Compound & Symmetry & System & Functional & Remark & Heat of formation [eV atom⁻¹] & lab value \\
\hline
In$_{2}$GaV$_{3}$C$_{3}$Ge$_{3}$ & - & 2D sheet & r2SCAN & - & 0.31 & - \\
MgZn$_{3}$Pt$_{6}$Si$_{2}$ & No. 160 & - & PBEsol & - & -0.54 & - \\
Ni$_{4}$Al$_{2}$Si$_{5}$Ge & No. 1 & - & SevenNet-l3i5 (machine-learned potential) & - & -0.41 & - \\
HfTiPd$_{4}$O$_{12}$ & No. 12 & - & SevenNet-0 (machine-learned potential) & - & -1.21 & - \\
FeCo$_{4}$Ni$_{2}$ & No. 160 & - & r2SCAN & - & 0.01 & - \\
RbAlSe$_{2}$ & No. 15 & - & PET-MAD-S 1.6+D3(BJ) (machine-learned potential) & - & -1.36 & - \\
Pt$_{4}$S$_{2}$Se$_{3}$Te$_{3}$ & No. 8 & - & r2SCAN & doubtful: it includes the strain energy of another functional's geometry & -0.40 & - \\
Ta4Re3Ir & Pmmm & - & PBEsol & - & -0.37 & - \\
Hg2SiS4 & I-42m & - & r2SCAN & - & -0.45 & - \\
Zr$_{2}$NbSe$_{6}$ & No. 12 & 2D sheet, 1 layer & MACE-MPA-0 (machine-learned potential) & doubtful: it includes the strain energy of another functional's geometry & -1.13 & - \\
Zr$_{3}$NbC$_{2}$N$_{2}$ & No. 166 & - & vdW-DF & doubtful: it includes the strain energy of another functional's geometry & -1.43 & - \\
CrAg$_{3}$Se$_{4}$ & No. 215 & - & r2SCAN & - & -0.21 & - \\
RhCo$_{3}$Pt$_{2}$ & No. 164 & - & PET-OMat-S (machine-learned potential) & - & 0.00 & - \\
L12 NbRu$_{3}$ & - & - & LDA & doubtful: it includes the strain energy of another functional's geometry & -0.11 & - \\
V2Pd3 & Cmcm & - & SevenNet-l3i5 (machine-learned potential) & - & -0.21 & - \\
BeSiP2 & I-42d & - & PBEsol+D3(BJ)-ATM & - & -0.37 & - \\
Sc5Co4Pd & P4/mmm & - & PET-OMat-S (machine-learned potential) & - & -0.47 & - \\
Mg3Y2Cu2 & Cmmm & - & LDA & - & -0.17 & - \\
CaMg$_{2}$P$_{2}$O$_{8}$ & No. 147 & - & AM05 & doubtful: it includes the strain energy of another functional's geometry & -2.64 & - \\
CsSrCl3 & P4/mbm & - & TPSS & - & -2.37 & - \\
Sr2Al2O5 & Ima2 & - & SevenNet-0 (machine-learned potential) & - & -2.97 & - \\
Nb$_{3}$Ru$_{3}$GeSi$_{2}$ & No. 189 & - & optB88-vdW & doubtful: it includes the strain energy of another functional's geometry & -0.49 & - \\
orthorhombic bismuth selenide & No. 62 & - & r2SCAN & - & -0.41 & Bi2Se3 (R-3m): formation enthalpy = -33.9 kcal/mol, or -0.294 eV/atom (298 K, vapour pressure) \\
ScNi$_{2}$Al$_{2}$ & No. 129 & - & vdW-DF-cx & doubtful: it includes the strain energy of another functional's geometry & -0.52 & - \\